Formula  Case  Method  Remark  Result
a-SiCN:H with 21 at.% H (modeled as Si₄₆N₃₂C₂₆H₂₈)  reaction Si-H + NH3 → Si-NH2 + H2 of one molecule with one Si-H bond, average of 3 typical bonds  r2SCAN on r2SCAN+rVV10 geometries  barely checked against measurements; the glass is a bond-switching model; this glass's gap and easiest reactions may be those of defects; probably about 0.2 eV too low, to judge by coupled cluster on molecules; at some sites a higher saddle may lie on the way  TS energy (relative to the isolated molecule and bare glass) 2.23 eV; E_act with respect to the molecule's most favorable state next to the bond 1.92 eV
Pca2₁ HfO₂ with 12.5% Gd on cation sites, compensated by vacancies on 3.12% of O sites  one Hf₂₈Gd₄O₆₂ quasi-random supercell as a single-domain (001) film, equibiaxial strain of -2%, Voigt axes set with 1 on the long axis and 3 on the polarization vector counted from the fluorite structure  r²SCAN  not checked against measurements; functionals disagree widely  clamped-film piezoelectric coefficient d33,f along the film normal -0.63 pm/V
β-Ga₂O₃  point defect Cᵢ, charge state +4  r²SCAN  such values missed their lab check  oxygen 1s initial-state chemical shift in binding energy, referenced to the perfect lattice and averaged over the 2 atoms in the lower-valued of 2 distinct sets lying 1.3 Å from the centre of the defect 3.54 eV; O 1s BE(defective) − BE(pristine), initial state only, single atom, higher-valued of 2 kinds of site at 1.3 Å from the defect centre 3.81 eV; initial-state O 1s core-level binding energy shift relative to the pristine crystal for an atom 2.5 Å from the defect center 1.73 eV; initial-state O 1s core-level binding energy shift relative to the pristine crystal for an atom 2.9 Å from the defect center 1.55 eV; O 1s core-electron binding energy shift ΔCEBE referenced to defect-free bulk (initial-state model, mean of 2 atoms at a distance of 3.0 Å from the defect centre) 1.44 eV; O 1s binding energy shift from the defect-free crystal in the initial-state approximation, for one atom 3.4 Å from the defect centre (lower value of 2 site types at this distance) 1.17 eV
aqueous cleavage of the Si-O bond of Si(CH3)3-OSiH3 (a cluster model of a low-k organosilicate) by water (helped by NH4⁺)  3 more waters included explicitly, 1 mol dm⁻³ etchant, proceeds directly with no adduct  LC-ωPBE-D3(BJ)/SMD//B3LYP-D4  this method missed its lab check  Gibbs free energy of activation ΔG‡ at 25 °C for the greatest climb from the reactants or any previously reached minimum 122.2 kJ/mol; log10 of the pseudo-first-order Eyring rate constant per bond in s⁻¹ at 25 °C and 1 mol/L etchant -8.6
substitutional defect C_Se in an unsupported InSe sheet one monolayer thick  -  dielectric-dependent range-separated hybrid r2SCAN  a charge is only barely stable  stable defect charge q (E_F = midgap) 0.00 e; most positive stable charge state 2 e; lowest accessible stable charge state q -1 e
GeOI + I⁺ + 2e⁻ channel in the electron ionization of gas-phase GeOI₂  -  ωB97M-V//ωB97X-D3(BJ)  not checked against measurements  thermochemical threshold at 0 K 12.24 eV
gaseous NiCl(NH3)  name: amminechloronickel  ωB97M-V//ωB97X-D3(BJ)  not checked against measurements; an electronic state is unsure  adiabatic ionization energy 7.89 eV
SiOCH, modeled as methylated amorphous SiO₂ with 2.8 Si-CH₃ and 1.4 OH per nm²  reaction CF3COOH → C2HO2F3(CH3)* (in which the surface's Si-C bond parts, with what it took from the surface in brackets), A = 1.45 nm² per cell  r2SCAN+rVV10  one patch of a glass that a learned potential made; the slab may have a lower form  Bader net atomic charge of the reacting Si at the saddle point 3.27 e; Bader net atomic charge of the reacting O at the saddle point -1.38 e
underdense amorphous InGaZnO₄ of density 5.53 g/cm³  O atom (bonded to 2 In and 1 Ga at 1.89 to 2.20 Å), non-defective cell, melt-quench realization 1  r2SCAN with semicore states  such values missed their lab check; a learned potential made the glass  C_Q(¹⁷O) 5.22 MHz
O-atom transfer MoO₃(g) + CO(g) → MoO₂(g) + CO₂(g)  -  ωB97X-D3(BJ)  -  change in entropy from reactants to products at 298 K and 1 bar 8.0 J/(mol K); zero-point energy correction to the reaction enthalpy 7.2 kJ/mol
interstitial nitrogen just below the Ni/Si-terminated (111) surface of NiSi  axes b < a < c, 1.3 N atoms/nm², most stable site 2.15 to 4.3 Å deep  rev-vdW-DF2  -  height of N relative to the top atomic plane of the clean surface -2.82 angstrom; N–Si nearest-neighbour distance 1.75 angstrom; N–Ni nearest-neighbour distance 1.95 angstrom; Bader net atomic charge Q(N) -1.80 e
the gas-phase dissociative ionization e⁻ + WF4Cl2 → WF4Cl + Cl⁺ + 2 e⁻  -  r2SCAN-D4//ωB97X-D3(BJ)  not checked against measurements  thermochemical threshold at 0 K 16.36 eV
tetragonal SrTiO₃  V_O-V_Ti pair, charge -1, spin 1/2, on the O site with 4 Sr and 2 Ti at a mean 2.49 Å, about C1 symmetry, nucleus: Sr with 12 O at 2.64 to 3.02 Å, 3.02 Å from the atom with the most spin  r2SCAN on HSE06 geometries  this charge is never the stable one; some of the distortion may be the host's own  nuclear quadrupole coupling constant of ⁸⁷Sr 26.1 MHz; N↑ − N↓ in the atom's Voronoi cell 0.000 electrons
hydrogen-passivated (2×1) reconstruction of the germanium (001) surface, outside the reaction site  reaction Cl* + H* → HCl(g) (recombinative desorption; both atoms leave one Ge atom) with both atoms from the first of two neighbouring top atoms that aren't dimerised (GeH-Cl and GeH-H), A = 2.56 nm² per surface cell  r2SCAN+rVV10  not checked against measurements  energy of reaction to the separated products 1.50 eV; reaction energy to the adsorbed products, before desorption 1.29 eV; desorption energy E_des (gaseous product) 0.21 eV
diffusion of the Al self-interstitial along the metastable form of the Σ5 (310)[001] symmetric tilt grain boundary in θ-CuAl2  -  r²SCAN  not checked against measurements; metastable, as the host can rebuild around the defect; the defect's lowest form includes an antisite, and might come apart  migration energy along [001] 0.50 eV
8-formula-unit CaTiO₃ perovskite supercell with 2 La substituted for Ca and 2 Sc for Ti  one SQS supercell relaxed to zero stress, P1 symmetry, a_pc ≤ b_pc ≤ c_pc, monodomain, fixed-strain response at T = 0 K  LDA  the same calculation in r2SCAN+rVV10 missed its lab check; the perovskite cell's tilts and polarity may come from its cation order; a very soft mode makes the permittivity uncertain along one axis; functionals disagree on how polar it is; the cell is polar, so this may be a frozen ferroelectric's response; r2SCAN+rVV10 overestimates undoped CaTiO3's permittivity  ⟨ε_s⟩ 270; static relative permittivity along the a axis 630; static ε_r along b 66.0; zero-frequency relative permittivity for E ∥ c 113
a-InGaO (In:Ga = 1:1)  O atom (neighbours Ga at 1.83 Å (which has 3 O), In at 2.15 Å (5 O), In at 2.20 Å (6 O); 2.89 Å from the defect) at an O vacancy (charge +1; the missing O was bonded to 3 Ga; nearest metals Ga at 1.9 Å, Ga at 2.2 Å, Ga at 2.2 Å, Ga at 3.3 Å and In at 3.3 Å)  r²SCAN  not checked against measurements; a learned potential made the glass; it may ionize in a larger cell; this form is never the stable one in HSE06  A_iso(¹⁷O) -52.9 MHz; oxygen-17 principal hyperfine parameter A of smallest magnitude -45.0 MHz; ¹⁷O hyperfine coupling A_yy (intermediate-magnitude principal value) -45.5 MHz; principal ¹⁷O HFCC (largest in magnitude) -68.3 MHz
amorphous 2:1:3 indium-gallium-zinc oxide  O atom (bonded to 1 In, 1 Ga and 1 Zn; 2.63 Å from the defect) at an O vacancy holding one H (charge +1; as H on metal; the missing O was bonded to 1 In, 2 Ga and 1 Zn; nearest metals Ga at 1.8 Å, Zn at 2.0 Å, Ga at 2.3 Å, In at 2.6 Å and In at 3.3 Å)  HSE06 on r2SCAN geometries  such values missed their lab check; a learned potential made the glass; the sign means little, as η is near 1  C_Q(¹⁷O) -4.99 MHz
antipolar orthorhombic (Pbca) ZrO2 with Mg on 9.38% of the cation sites and compensating vacancies on 4.69% of the O sites  stress-free, one quasi-random Zr29Mg3O61 cell  LDA  not checked against measurements  shortest lattice parameter of the pseudocubic cell 5.012 angstrom; intermediate pseudocubic lattice constant 5.064 angstrom; longest pseudocubic lattice constant 5.120 angstrom
breakdown of Ir(CH₂CHCH₂)₂(CH₂CHCH) already adsorbed on iridium (111) into Ir(CH₂CHCH₂)₂* and CH₂CHCH*  -  harmonic transition-state theory on r2SCAN+rVV10//rev-vdW-DF2  the same calculation in rev-vdW-DF2 missed its lab check on barriers  log10(k_f/s⁻¹) at 200 °C 8.4; log10(k_f/s⁻¹) at 300 °C 9.4; log10(k_f/s⁻¹) at 400 °C 10.1; log₁₀(k_−1/s⁻¹), reverse step, per site with θ = 1 for each reacting adsorbate, T = 300 °C 3.0
aqueous half-reaction [Fe(C6H5O7)(H2O)3] + e⁻ ⇌ [Fe(C6H5O7)(H2O)3]⁻  ligand, in any protonation state: citrate  PBE0-D3(BJ)/SMD//B3LYP-D4 with no outer waters and a literature proton hydration energy  the same calculation in ωB97M-V/SMD missed its lab check; the method's mean absolute error on like measurements is 0.38 V  standard redox potential (vs. SHE) 0.41 V
hydrogenated amorphous silicon carbonitride (SiCN:H) with 39% H (modelled as Si36N22C28H54)  reaction Si-N + HBr → Si-Br + H-N of one molecule with one Si-N bond, at one 1.77 Å bond picked as typical, with the attacked Si bonded to 3 N and 1 C, and the leaving N to 3 Si at angles of 118° and 122° to the bond  rev-vdW-DF2 on r2SCAN+rVV10 geometries  barely checked against measurements; the glass is a bond-switching model; probably about 0.2 eV too low, to judge by coupled cluster on molecules; the highest of 2 saddles; the molecule is no longer intact at the start  E_act with respect to the molecule's most favorable state next to the bond 0.81 eV
the gas-phase reaction Si(iPr)(OMe)3 → SiH(OMe)3 + propene  -  transition-state theory on ωB97M-V//PBE0-D3(BJ)  not checked against measurements  log10 of the HPL rate constant k∞ in s⁻¹ at 200 °C -26.0; log10 of the HPL rate constant k∞ in s⁻¹ at 300 °C -19.3; log10 of the HPL rate constant k∞ in s⁻¹ at 400 °C -14.5
NiCl₂(101̄4) surface  reaction Ni(CF3COO)2* → Ni vacancy + Ni(CF3COO)2(g) at a top Ni atom (originally bonded to 5 Cl), surface area of 1.44 nm² per cell  rev-vdW-DF2//r2SCAN+rVV10  not checked against measurements; another spin state is close in energy  desorption energy (E_des) of the etch product 2.65 eV